Calculated properties

single Mg adatom at a type-A step edge (square microfacet) of Rh(111) by transition-state theory on RPBE with PBEsol's prefactor (remark: the same calculation in r2SCAN+rVV10 missed its lab check on barriers) → k_terrace per path for hopping (T = 25 °C) 1.2e+11 s⁻¹
adsorbed Sn monomer at a type-B step (triangular microfacet) on Ir(111) by transition-state theory on r2SCAN+rVV10 (remark: this method missed its lab check on barriers; the program warned about an electronic state; only a scale, as the barrier is under 3 kT) → k_terrace per path for hopping (T = 400 °C) 1e+11 s⁻¹
adsorbed Bi monomer at a type-B step (triangular microfacet) on Cu(111) by transition-state theory on RPBE with r2SCAN+rVV10's prefactor (remark: the same calculation in r2SCAN+rVV10 missed its lab check on barriers; only a scale, as the barrier is under 3 kT) → k_terrace per path for hopping (T = 25 °C) 3.5e+11 s⁻¹, k_terrace per path for hopping (T = 100 °C) 4.4e+11 s⁻¹, k_terrace per path for hopping (T = 250 °C) 5.5e+11 s⁻¹, k_terrace per path for hopping (T = 400 °C) 6.3e+11 s⁻¹
single Mn adatom at a type-A step edge (square microfacet) of Pt(111) by transition-state theory on PBEsol (remark: the same calculation in r2SCAN+rVV10 missed its lab check on barriers) → k_terrace per path for hopping (T = 25 °C) 4.5e+09 s⁻¹, k_terrace per path for hopping (T = 100 °C) 1.6e+10 s⁻¹, k_terrace per path for hopping (T = 250 °C) 6.8e+10 s⁻¹
single Sb adatom at a type-A step edge (square microfacet) of Co(0001) by transition-state theory on r2SCAN+rVV10 with RPBE's prefactor (remark: this method missed its lab check on barriers; only a scale, as the barrier is under 3 kT) → k_terrace per path for hopping (T = 25 °C) 1.8e+11 s⁻¹, k_terrace per path for hopping (T = 100 °C) 2.6e+11 s⁻¹, k_terrace per path for hopping (T = 250 °C) 4.1e+11 s⁻¹, k_terrace per path for hopping (T = 400 °C) 5.2e+11 s⁻¹
Ni adatom at a close-packed Au(100) step by transition-state theory on r2SCAN+rVV10 (remark: this method missed its lab check on barriers) → k_terrace per path for hopping (T = 25 °C) 0.0014 s⁻¹, k_terrace per path for hopping (T = 100 °C) 1.8 s⁻¹, k_terrace per path for hopping (T = 250 °C) 6500 s⁻¹, k_terrace per path for hopping (T = 400 °C) 610000 s⁻¹
single Cu adatom at a type-A step edge (square microfacet) of Os(0001) by transition-state theory on RPBE with r2SCAN+rVV10's prefactor (remark: the same calculation in r2SCAN+rVV10 missed its lab check on barriers) → k_terrace per path for hopping (T = 25 °C) 1.6e+10 s⁻¹, k_terrace per path for hopping (T = 100 °C) 4.3e+10 s⁻¹